First-principles data

r²SCAN+U with the gap of HSE06, with independent particles run on LiFeGe2O6 (C2/c) finished: extinction coefficient κ of the film at a wavelength of 193 nm = 0.52, real part of the film's complex refractive index at 193 nm = 1.97
r²SCAN, with independent particles run on ordered In0.75Al0.25Sb (P-43m) finished: extinction coefficient κ of the film at a wavelength of 193 nm = 2.27, real part of the film's complex refractive index at 193 nm = 0.68
r²SCAN, with independent particles run on intermetallic PrHg6 (P4/mmm) finished: extinction coefficient κ of the film at a wavelength of 193 nm = 1.39, real part of the film's complex refractive index at 193 nm = 0.82
r²SCAN, with independent particles run on intermetallic LaPdGa6 (P4/mmm) finished: extinction coefficient κ of the film at a wavelength of 193 nm = 2.07, real part of the film's complex refractive index at 193 nm = 1.01
r²SCAN with the gap of HSE06, with independent particles run on Sr3Sn2O7 (strontium tin oxide) (Cmcm) finished: extinction coefficient κ of the film at a wavelength of 193 nm = 0.25, real part of the film's complex refractive index at 193 nm = 2.19
r²SCAN, with independent particles run on fcc Pt finished: extinction coefficient κ of the film at a wavelength of 193 nm = 1.14, real part of the film's complex refractive index at 193 nm = 1.39, absorber thickness for OD = 3 at λ = 193 nm = 96 nm
r²SCAN, with independent particles run on intermetallic TiW3 (Fm-3m) finished: extinction coefficient κ of the film at a wavelength of 193 nm = 3.32, real part of the film's complex refractive index at 193 nm = 1.26, absorber thickness for OD = 3 at λ = 193 nm = 32 nm
r²SCAN, with independent particles run on Ca2Ga7Ge (P-4m2) finished: extinction coefficient κ of the film at a wavelength of 193 nm = 2.31, real part of the film's complex refractive index at 193 nm = 0.69
r²SCAN, with independent particles run on L12 HoAl3 finished: extinction coefficient κ of the film at a wavelength of 193 nm = 2.44, real part of the film's complex refractive index at 193 nm = 0.91, absorber thickness for OD = 3 at λ = 193 nm = 46 nm
r²SCAN with the gap of HSE06, with independent particles run on Na2MgSiO4 (Pc) finished: extinction coefficient κ of the film at a wavelength of 193 nm = 0.02, real part of the film's complex refractive index at 193 nm = 1.79
r²SCAN, with independent particles run on Al3Ge (Pm-3m) finished: extinction coefficient κ of the film at a wavelength of 193 nm = 2.41, real part of the film's complex refractive index at 193 nm = 0.15, absorber thickness for OD = 3 at λ = 193 nm = 50 nm
r²SCAN, with independent particles run on HgBiSb (mercury bismuth antimonide) (Cm) finished: extinction coefficient κ of the film at a wavelength of 193 nm = 1.54, real part of the film's complex refractive index at 193 nm = 0.87
r²SCAN+rVV10, with independent particles run on intermetallic GaSn2Bi (I-42d) finished: extinction coefficient κ of the film at a wavelength of 193 nm = 1.97, real part of the film's complex refractive index at 193 nm = 0.69
r²SCAN, with independent particles run on Hf3Si2 (P4/mbm) finished: extinction coefficient κ of the film at a wavelength of 193 nm = 2.24, real part of the film's complex refractive index at 193 nm = 2.13, absorber thickness for OD = 3 at λ = 193 nm = 47 nm
r²SCAN with the gap of HSE06, with independent particles run on ZnGaAlS4 (I-4) finished: extinction coefficient κ of the film at a wavelength of 193 nm = 1.42, real part of the film's complex refractive index at 193 nm = 3.06
r²SCAN, with independent particles run on La4Cu2F (I4/mmm) finished: extinction coefficient κ of the film at a wavelength of 193 nm = 1.48, real part of the film's complex refractive index at 193 nm = 0.84
r²SCAN+rVV10, with independent particles run on NaCl-type SnSe finished: extinction coefficient κ of the film at a wavelength of 193 nm = 1.47, real part of the film's complex refractive index at 193 nm = 0.96
r²SCAN, with independent particles run on Ba2Zn2Ge3 (barium zinc germanide) (C2/m) finished: extinction coefficient κ of the film at a wavelength of 193 nm = 1.82, real part of the film's complex refractive index at 193 nm = 0.92
r²SCAN, with independent particles run on Ta2PdAl3 (P63/mmc) finished: extinction coefficient κ of the film at a wavelength of 193 nm = 2.37, real part of the film's complex refractive index at 193 nm = 2.20, absorber thickness for OD = 3 at λ = 193 nm = 44 nm
r²SCAN+rVV10, with independent particles run on In3Te2Se2 (R-3m) finished: extinction coefficient κ of the film at a wavelength of 193 nm = 2.17, real part of the film's complex refractive index at 193 nm = 1.31, absorber thickness for OD = 3 at λ = 193 nm = 51 nm
r²SCAN, with independent particles run on L21 MgNi2Sn finished: extinction coefficient κ of the film at a wavelength of 193 nm = 2.50, real part of the film's complex refractive index at 193 nm = 1.66, absorber thickness for OD = 3 at λ = 193 nm = 43 nm
r²SCAN with the gap of HSE06, with independent particles run on AgMnInTe3 (silver manganese indium telluride) (Cm) finished: extinction coefficient κ of the film at a wavelength of 193 nm = 1.98, real part of the film's complex refractive index at 193 nm = 1.87
r²SCAN+rVV10, with independent particles run on intermetallic CaMgBi (I4/mmm) finished: extinction coefficient κ of the film at a wavelength of 193 nm = 1.94, real part of the film's complex refractive index at 193 nm = 0.86, absorber thickness for OD = 3 at λ = 193 nm = 59 nm
r²SCAN, with independent particles run on intermetallic Ho3Ni2Sn3 (Cmcm) finished: extinction coefficient κ of the film at a wavelength of 193 nm = 2.22, real part of the film's complex refractive index at 193 nm = 1.55, absorber thickness for OD = 3 at λ = 193 nm = 49 nm
r²SCAN with the gap of HSE06, with independent particles run on perovskite NdRhO3 (Pnma) finished: extinction coefficient κ of the film at a wavelength of 193 nm = 0.93, real part of the film's complex refractive index at 193 nm = 2.43
r²SCAN, with independent particles run on C49 TiSi2 (Cmcm) finished: extinction coefficient κ of the film at a wavelength of 193 nm = 3.18, real part of the film's complex refractive index at 193 nm = 1.87, absorber thickness for OD = 3 at λ = 193 nm = 33 nm
r²SCAN, with independent particles run on TiPtGa (P63/mmc) finished: extinction coefficient κ of the film at a wavelength of 193 nm = 2.11, real part of the film's complex refractive index at 193 nm = 1.52
r²SCAN, with independent particles run on Ba2Cu3Ge5 (barium copper germanide) (Ibam) finished: extinction coefficient κ of the film at a wavelength of 193 nm = 2.10, real part of the film's complex refractive index at 193 nm = 1.23, absorber thickness for OD = 3 at λ = 193 nm = 53 nm
r²SCAN, with independent particles run on Ni6H (nickel hydride) (P-3m1) finished: extinction coefficient κ of the film at a wavelength of 193 nm = 1.67, real part of the film's complex refractive index at 193 nm = 1.21
r²SCAN, with independent particles run on Heusler Co2FeGe (Fm-3m) finished: extinction coefficient κ of the film at a wavelength of 193 nm = 2.04, real part of the film's complex refractive index at 193 nm = 2.20, absorber thickness for OD = 3 at λ = 193 nm = 51 nm
r²SCAN+rVV10, with independent particles run on intermetallic Pd5Au2Sn (I4/mmm) finished: extinction coefficient κ of the film at a wavelength of 193 nm = 1.47, real part of the film's complex refractive index at 193 nm = 1.49, absorber thickness for OD = 3 at λ = 193 nm = 74 nm
r²SCAN+U with the gap of HSE06, with independent particles run on tavorite LiV(PO4)F finished: extinction coefficient κ of the film at a wavelength of 193 nm = 0.16, real part of the film's complex refractive index at 193 nm = 1.86